Computed values

Task: estimate the harmonic transition-state theory on r2SCAN+rVV10//rev-vdW-DF2 result for decomposition of adsorbed IrCl(CO)3 to adsorbed IrCl(CO)2 and adsorbed CO on Ir(111) with 11.6 preadsorbed Al atoms per nm² (A = 1.03 nm²) (remark: the same calculation in rev-vdW-DF2 missed its lab check on clean surfaces' barriers; the surface itself rearranges; an adsorbed state may be short-lived; it may split as it lands; the search may have missed a lower arrangement of the layer; the path may rise further; only an estimate, as no saddle converged; may be too fast, as any rise to the separated fragments isn't counted; further bonds break past the saddle).
Answer: log10 of the forward rate coefficient in s⁻¹ at 200 °C -11.7, log10 of the forward rate coefficient in s⁻¹ at 300 °C -7.5 and log10 of the forward rate coefficient in s⁻¹ at 400 °C -4.5